Computed values

When a neutral Mg vacancy (VMg) in MgCNi3 (Pm-3m, no. 221) (35-site supercell) is calculated with DFT (PBE), the largest spin moment on one atom is 0.090 μB.
When the (0001) surface of Ti (P6/mmm) (7.5 Å film) is calculated with DFT (PBEsol), the density of states within about 0.2 eV of the Fermi level is 1.615 states/eV per atom.
When ZrHfCl8 (P-1, no. 2) is calculated with rev-vdW-DF2, the theoretical band gap is 3.5 eV.
When Sc2CN (P4/mmm, no. 123) is calculated with PET-MAD-S 1.6 (machine-learned potential), the energy of formation is -1.3 eV/atom.